According to HSE06, BaCu2O2 [I4_1/amd] ([100]–[001] shear strain: +3%) (remark: without LO-TO splitting) has a top zone-centre optical mode of 608 cm^-1.